Computed values

crystal; system; functional; remark; quadrupole coupling C_Q of ⁶⁷Zn [MHz]
amorphous InGaZnO4 (cooled at 270 K/ps); "Zn atom (bonded to 4 O; to 5 O without the defect; 2.27 Å from the defect) at an O vacancy holding two H (charge +2; as one H on metal and a hydroxyl; the missing O was bonded to 1 In, 1 Ga and 2 Zn; nearest metals Ga at 1.8 Å, Zn at 2.1 Å, In at 2.3 Å, Zn at 2.5 Å and Zn at 3.3 Å)"; HSE06 on r2SCAN geometries; "such values missed their lab check; a learned potential made the glass"; -25.0